Calculated properties

r²SCAN run on Sr₂GaOsO₆ (P4/mmm, no. 123) finished: density = 7.32 g/cm³, energy above competing phases = 22 meV/atom, cohesive energy = 5.43 eV/atom